First-principles data

compound & symmetry & case & measured & functional & remark & result \\
\hline
MgInBi & Pnma & (001) surface, 12.8 Å film & - & GGA-PBEsol & - & near-Fermi-level density of states (DOS, window half-width ≈ 0.2 eV) 0.287 states/eV per atom \\
Sn$_{11}$Si & C2, no. 5 & - & - & r²SCAN & - & E$_{onset}$ (α = 10 μm⁻¹) 0.895 eV; 589 nm reflectivity 64.08 %; n(589 nm) 4.784; optical extinction coefficient at a wavelength of 589 nm 4.452; n(193 nm) 0.616; optical extinction coefficient at a wavelength of 193 nm 2.161 \\
HgRbBr$_3$ & C2/m, no. 12 & (0 0 1) face, 20.4 Å thick film & - & HSE & - & ionization potential (IP) 7.08 eV \\
zinc-blende MgSe & F-43m & Pt substituting for Mg, 1 in 27 & undoped MgSe (zinc blende, F-43m): band gap 4.05 eV (300 K) & DD-r²SCANH & doubtful & calculated largest gap near E$_F$ 1.759 eV; calculated energy gap between occupied and unoccupied states 1.759 eV \\